When a complex of a substitutional B atom and a substitutional P atom in diamond-cubic Ge (space group #227) (at the measured lattice, charge 0, C3v symmetry, local vibrational mode: the 4th highest of 4) is calculated with r²SCAN, the proportion of the vibrational mode's kinetic energy localised on the phosphorus of the defect is 0.53, the kinetic energy fraction of the mode localised on the largest contributor of the 3 Ge neighbours at 2.46 Å from the defect P is 0.06, the squared amplitude of the normalized mass-weighted eigenvector on a Ge atom 2.46 Å from the defect P, 2nd largest of 3 such values is 0.06, the kinetic energy fraction of the mode localised on the 3rd largest contributor of the 3 Ge neighbours at 2.46 Å from the defect P is 0.06, the proportion of the vibrational mode's kinetic energy localised on the boron of the defect is 0.04 and the kinetic energy fraction of the mode localised on the largest contributor of the 3 Ge neighbours at 2.18 Å from the defect B is 0.03.

When Be on Si's site next to interstitial O in 4H-SiC (space group P63mc) (4H polytype, charge -1, Cs symmetry, local vibrational mode: the 2nd highest of 4, mostly of atoms other than the defect's O and Be) is calculated with r²SCAN, the fractional contribution to the mode kinetic energy from a C neighbour 1.36 Å away from the O of the defect is 0.78, the fraction of the mode's kinetic energy on a nearby Si atom (larger contribution of 2 such atoms) is 0.10 and the fraction of the mode's kinetic energy on a nearby Si atom (smaller contribution of 2 such atoms) is 0.10.

When a F dopant on a Te site in sphalerite-type CdTe (charge +1, C2v symmetry, local vibrational mode: the highest of 2, an asymmetric Cd-F-Cd stretch) is calculated with r²SCAN, the proportion of the vibrational mode's kinetic energy localised on the fluorine of the defect is 0.94, the fraction of the mode's kinetic energy on a Cd atom 2.21 Å from the defect's F atom (larger fraction of 2 such atoms) is 0.03, the fraction of the mode's kinetic energy on a Cd atom 2.21 Å from the defect's F atom (smaller fraction of 2 such atoms) is 0.03 and the angular deviation from ⟨110⟩ of the motion of the fluorine atom in the defect is 0 deg.

When B on Ge's site next to a vacancy of Si in zinc-blende SiGe (space group F-43m) (an ordered alloy, charge +1, C3v symmetry, local vibrational mode: the 3rd highest of 4, in a phonon gap) is calculated with r²SCAN, the proportion of the vibrational mode's kinetic energy localised on the boron of the defect is 0.33, the kinetic energy fraction of the mode localised on the largest contributor of the 3 Si neighbours at 2.04 Å from the defect B is 0.15, the squared amplitude of the normalized mass-weighted eigenvector on a Si atom 2.04 Å from the defect B, 2nd largest of 3 such values is 0.13, the kinetic energy fraction of the mode localised on the 3rd largest contributor of the 3 Si neighbours at 2.04 Å from the defect B is 0.12, the normalized kinetic energy distribution (KED) weight of the Ge atom contributing most to the mode out of 3 nearby is 0.07 and the squared amplitude of the normalised mass-weighted eigenvector on a nearby Ge atom (2nd largest value among 3 such atoms) is 0.06.

We ran r²SCAN on a complex of a Si dopant on a Hf site and a W dopant on a Hf site in ordered Hf0.5Zr0.5O2 (space group #7) (polar orthorhombic phase, Hf and Zr in alternate (001) planes, charge +2, C1 symmetry, local vibrational mode: the highest of 3 found about its light atoms) and found that its normalized kinetic energy distribution (KED) weight in the mode for a neighboring O atom 1.67 Å away from the defect's Si is 0.48, its proportion of the vibrational mode's kinetic energy localised on the silicon of the defect is 0.24, its normalized kinetic energy distribution (KED) weight in the mode for a neighboring O atom 1.69 Å away from the defect's Si is 0.13 and its normalized kinetic energy distribution (KED) weight in the mode for a neighboring O atom 1.65 Å away from the defect's Si is 0.08.

We ran r²SCAN on C on P's site next to Si on In's site in zinc-blende InP (space group F-43m) (charge 0, C3v symmetry, local vibrational mode: the 3rd highest of 6 found about its light atoms, 2-fold degenerate) (remark: further local modes may be missing) and found that its proportion of the vibrational mode's kinetic energy localised on the silicon of the defect is 0.50, its kinetic energy fraction of the mode localised on the largest contributor of the 3 P neighbours at 2.37 Å from the defect Si is 0.15, its squared amplitude of the normalized mass-weighted eigenvector on a P atom 2.37 Å from the defect Si, 2nd largest of 3 such values is 0.13, its kinetic energy fraction of the mode localised on the 3rd largest contributor of the 3 P neighbours at 2.37 Å from the defect Si is 0.09 and its proportion of the vibrational mode's kinetic energy localised on the carbon of the defect is 0.04.

We ran r²SCAN on a complex of an Al dopant on a Si site and an interstitial H atom in tetragonal ZrSiO4 (space group #141) (charge 0, C1 symmetry, local vibrational mode: the highest of 4, mainly a stretch of O-H) and found that its proportion of the vibrational mode's kinetic energy localised on the hydrogen of the defect is 0.94, its normalized kinetic energy distribution (KED) weight in the mode for a neighboring O atom 0.98 Å away from the defect's H is 0.06 and its polar angle θ of the displacement relative to c (defect H) is 86 deg.

We ran r²SCAN on a complex of a Mg dopant on a Ga site and a Si dopant on a Ga site in cubic GaP (charge 0, Cs symmetry, local vibrational mode: the 4th highest of 4 found about its light atoms, in a phonon gap) and found that its fractional contribution to the mode kinetic energy from a P neighbour 2.24 Å away from the Si of the defect is 0.13, its proportion of the vibrational mode's kinetic energy localised on the silicon of the defect is 0.11, its fractional contribution to the mode kinetic energy from a Mg atom in the neighbourhood of the defect is 0.10, its fraction of the mode's kinetic energy on a nearby Ga atom (larger contribution of 2 such atoms) is 0.10, its fraction of the mode's kinetic energy on a nearby Ga atom (smaller contribution of 2 such atoms) is 0.10 and its fractional contribution to the mode kinetic energy from a P neighbour 2.28 Å away from the Si of the defect is 0.04.

When a complex of a B dopant on an Al site and a N vacancy defect in wurtzite AlN (charge +2, Cs symmetry, local vibrational mode: the highest of 2) is calculated with r²SCAN, the proportion of the vibrational mode's kinetic energy localised on the boron of the defect is 0.58, the kinetic energy distribution (KED) fraction for the most strongly contributing of 3 N atoms located 1.53 Å from the defect B is 0.13, the fraction of the mode's kinetic energy on an N atom 1.53 Å from the defect's B (2nd largest fraction among 3 such atoms) is 0.09, the KE(N)/KE(mode) for N at 1.53 Å from defect B (3rd highest ratio of 3 such atoms) is 0.03 and the polar angle θ of the displacement relative to c (defect B) is 81 deg.

When a complex of a Ta dopant on a Hf site and an interstitial H atom in polar orthorhombic HfO2 (space group #29) (charge 0, C1 symmetry, local vibrational mode: the 3rd highest of 3) is calculated with r²SCAN, the proportion of the vibrational mode's kinetic energy localised on the hydrogen of the defect is 0.94 and the normalized kinetic energy distribution (KED) weight in the mode for a neighboring O atom 2.21 Å away from the defect's H is 0.02.

When a complex of an Al dopant on a Ga site and interstitial N in wurtzite GaN (space group #186) (charge +1, Cs symmetry, local vibrational mode: the 6th highest of 6, in a phonon gap) is calculated with r²SCAN, the fractional contribution to the mode kinetic energy from a Ga neighbour 1.97 Å away from the N of the defect is 0.02 and the polar angle θ of the displacement relative to c (defect Al) is 77 deg.

When Se on Si's site next to interstitial Cl in diamond cubic Si (space group Fd-3m) (charge 0, Cs symmetry, local vibrational mode: the only one, mainly a stretch of Si-Cl) is calculated with r²SCAN, the proportion of the vibrational mode's kinetic energy localised on the chlorine of the defect is 0.45, the fractional contribution to the mode kinetic energy from a Si neighbour 2.05 Å away from the Cl of the defect is 0.43 and the angular deviation from ⟨111⟩ of the motion of the chlorine atom in the defect is 7 deg.

When a complex of interstitial C and interstitial C in diamond (C) (charge 0, C1 symmetry, local vibrational mode: the 5th highest of 5 found about its light atoms, mostly of atoms other than the defect's C and C) is calculated with r²SCAN (remark: the defect has a further local mode, which wasn't calculated), the fractional contribution of a nearby carbon atom to the kinetic energy of the mode (3rd highest of 3 such contributions) is 0.07.

We ran r²SCAN on a complex of a C dopant on an As site and an interstitial H atom in zinc-blende AlAs (charge -2, C2v symmetry, local vibrational mode: the 13th highest of 14, mostly of atoms other than the defect's H and C, in a phonon gap) and found that its fraction of the mode's kinetic energy on an Al atom 1.98 Å from the defect's C (larger fraction of 2 such atoms) is 0.23, its fraction of the mode's kinetic energy on an Al atom 1.98 Å from the defect's C (smaller fraction of 2 such atoms) is 0.20, its fraction of the mode's kinetic energy on a nearby As atom (larger contribution of 2 such atoms) is 0.11, its fraction of the mode's kinetic energy on a nearby As atom (smaller contribution of 2 such atoms) is 0.10, its proportion of the vibrational mode's kinetic energy localised on the carbon of the defect is 0.09 and its fraction of the mode's kinetic energy on an Al atom 1.79 Å from the defect's H (larger fraction of 2 such atoms) is 0.03.

When a complex of a S dopant on an As site and a Ga vacancy defect in zinc-blende GaAs (space group #216) (charge 0, C3v symmetry, local vibrational mode: the only one, 2-fold degenerate) is calculated with r²SCAN (remark: the ground state's spin is unsure; another spin is lower in r2SCAN; may lie within the host's longitudinal optical band), the proportion of the vibrational mode's kinetic energy localised on the sulfur of the defect is 0.75, the kinetic energy fraction of the mode localised on the largest contributor of the 3 Ga neighbours at 2.38 Å from the defect S is 0.06, the squared amplitude of the normalized mass-weighted eigenvector on a Ga atom 2.38 Å from the defect S, 2nd largest of 3 such values is 0.05 and the kinetic energy fraction of the mode localised on the 3rd largest contributor of the 3 Ga neighbours at 2.38 Å from the defect S is 0.05.

We ran r²SCAN on a complex of a N dopant on an O site and a Na dopant on a Zn site in wurtzite ZnO (space group #186) (charge -1, C3v symmetry, local vibrational mode: the 2nd highest of 2, in a phonon gap) and found that its squared amplitude of the normalized mass-weighted eigenvector on a Zn atom 1.92 Å from the defect N, 2nd largest of 3 such values is 0.03, its kinetic energy fraction of the mode localised on the 3rd largest contributor of the 3 Zn neighbours at 1.92 Å from the defect N is 0.03 and its polar angle θ of the displacement relative to c (defect N) is 0 deg.

We ran r²SCAN on a complex of a B dopant on a Be site and an interstitial H atom in bromellite (BeO) (charge 0, Cs symmetry, local vibrational mode: the 2nd highest of 3, a bend or wag of H across its bond to B) and found that its proportion of the vibrational mode's kinetic energy localised on the hydrogen of the defect is 0.96 and its polar angle θ of the displacement relative to c (defect H) is 90 deg.

When a complex of a Ge vacancy defect and an interstitial H atom in hexagonal GeO2 (charge 0, C1 symmetry, local vibrational mode: the highest of 4, mainly a stretch of O-H) is calculated with r²SCAN, the proportion of the vibrational mode's kinetic energy localised on the hydrogen of the defect is 0.94, the normalized kinetic energy distribution (KED) weight in the mode for a neighboring O atom 0.97 Å away from the defect's H is 0.06 and the polar angle θ of the displacement relative to c (defect H) is 87 deg.

We ran r²SCAN on N on S's site next to a vacancy of S in 2H-MoS2 (space group P63/mmc) (2H polytype, at the measured lattice, charge -1, C3v symmetry, local vibrational mode: the highest of 2, 2-fold degenerate) and found that its proportion of the vibrational mode's kinetic energy localised on the nitrogen of the defect is 0.93, its kinetic energy fraction of the mode localised on the largest contributor of the 3 Mo neighbours at 1.94 Å from the defect N is 0.02, its squared amplitude of the normalized mass-weighted eigenvector on a Mo atom 1.94 Å from the defect N, 2nd largest of 3 such values is 0.02 and its kinetic energy fraction of the mode localised on the 3rd largest contributor of the 3 Mo neighbours at 1.94 Å from the defect N is 0.02.

We ran r²SCAN on a complex of a Ga dopant on an Al site and an interstitial H atom in theta-Al2O3 (charge -1, C1 symmetry, local vibrational mode: the highest of 3, an asymmetric Al-H-Al stretch) and found that its proportion of the vibrational mode's kinetic energy localised on the hydrogen of the defect is 0.98.

When an interstitial H atom in alpha-SnO (space group #129) (charge +1, C1 but nearly Cs symmetry, local vibrational mode: the highest of 3, mainly a stretch of O-H) is calculated with r²SCAN (remark: the structure may be metastable in r2SCAN), the proportion of the vibrational mode's kinetic energy localised on the hydrogen of the defect is 0.94, the normalized kinetic energy distribution (KED) weight in the mode for a neighboring O atom 0.99 Å away from the defect's H is 0.06 and the polar angle θ of the displacement relative to c (defect H) is 42 deg.

We ran r²SCAN on a complex of a F dopant on an O site and a Si dopant on an In site in c-In2O3 (charge +2, C1 symmetry, local vibrational mode: the 4th highest of 5, mainly a stretch of O-Si) and found that its normalized kinetic energy distribution (KED) weight in the mode for a neighboring O atom 1.70 Å away from the defect's Si is 0.38, its normalized kinetic energy distribution (KED) weight in the mode for a neighboring O atom 1.69 Å away from the defect's Si is 0.21, its proportion of the vibrational mode's kinetic energy localised on the silicon of the defect is 0.21, its normalized kinetic energy distribution (KED) weight in the mode for a neighboring O atom 1.67 Å away from the defect's Si is 0.08 and its angular deviation from ⟨110⟩ of the motion of the silicon atom in the defect is 21 deg.

We ran r²SCAN on a complex of a C dopant on an O site and a La dopant on a Zr site in monoclinic ZrO2 (space group #14) (charge -1, at a 4-fold site of O, C1 symmetry, local vibrational mode: the only one, an asymmetric Zr-C-Zr stretch) and found that its proportion of the vibrational mode's kinetic energy localised on the carbon of the defect is 0.81 and its fractional contribution to the mode kinetic energy from a Zr neighbour 2.10 Å away from the C of the defect is 0.02.

We ran r²SCAN on an interstitial H atom in hexagonal La2O3 (space group #164) (charge -1, D3d symmetry, local vibrational mode: the highest of 3, 2-fold degenerate) and found that its proportion of the vibrational mode's kinetic energy localised on the hydrogen of the defect is 0.94.

When O on F's site next to O on F's site in CaF2 (space group Fm-3m) (charge +2, Cs but nearly C2v symmetry, local vibrational mode: the only one, mainly a stretch of O-O) is calculated with r²SCAN, the proportion of the vibrational mode's kinetic energy carried by the other atom of the defect's O pair is 0.51, the KE(O)/KE(mode) for one of the defect's two O atoms is 0.49 and the displacement angle θ relative to ⟨100⟩ (other O of the two in the defect) is 0 deg.

We ran r²SCAN on a complex of an interstitial H atom and interstitial O in bixbyite Y2O3 (charge -1, C1 symmetry, local vibrational mode: the 4th highest of 5) (remark: may lie within the host's longitudinal optical band) and found that its fraction of the mode's kinetic energy on one O atom 2.44 Å from the defect O atom is 0.43, its proportion of the vibrational mode's kinetic energy localised on the oxygen of the defect is 0.11, its fractional contribution to the mode kinetic energy from an O atom in the neighbourhood of the defect is 0.07 and its fraction of the mode's kinetic energy on one O atom 2.61 Å from the defect O atom is 0.04.

When a complex of a Ca dopant on a Ga site and a Si dopant on a Ga site in monoclinic Ga2O3 (charge 0, at a 6-fold site of Ga and a 4-fold site of Ga, C1 symmetry, local vibrational mode: the 2nd highest of 4) is calculated with r²SCAN, the normalized kinetic energy distribution (KED) weight in the mode for a neighboring O atom 1.65 Å away from the defect's Si is 0.40, the proportion of the vibrational mode's kinetic energy localised on the silicon of the defect is 0.36 and the normalized kinetic energy distribution (KED) weight in the mode for a neighboring O atom 1.66 Å away from the defect's Si is 0.12.